DFT results

Crystal & Space group & Theory & Remark & Electronic thermal conductivity by Wiedemann Franz at 300 K [W/(m K)] & Bulk over shear modulus & Longitudinal sound speed [km/s] & Transverse sound speed [km/s] & Mean sound speed [km/s] & Debye temperature [K] & Minimum lattice thermal conductivity [W/(m K)] \\
\hline
SmRhGe (samarium rhodium germanide) & Pnma & r²SCAN & metallic, and in good metals electrons carry most of the heat & 9.9 & 2.43 & 4.44 & 2.29 & 2.56 & 284 & 0.69 \\